{"formula": "SrPd2Au4", "sg": "I4/mmm", "xc": "DFT-r2SCAN", "bulk modulus B0 [GPa]": 116}
{"formula": "HfTaWB2", "sg": "P4/mbm", "xc": "DFT-r2SCAN", "modulus of elasticity in shear [GPa]": 191, "Young's modulus of elasticity [GPa]": 461}